Task: estimate the LAK on r²SCAN geometries result for an O atom (bonded to 2 Ga and 1 Zn; 3.65 Å from the defect) at an O vacancy (charge 0; the missing O was bonded to 1 In and 2 Zn; nearest metals Zn at 1.9 Å, In at 1.9 Å, Zn at 2.3 Å, Ga at 2.8 Å and Ga at 3.0 Å) in a-InGaZnO<sub>4</sub> (remark: such values missed their lab check; a learned potential made the glass).
Answer: C_Q(¹⁷O) 5.79 MHz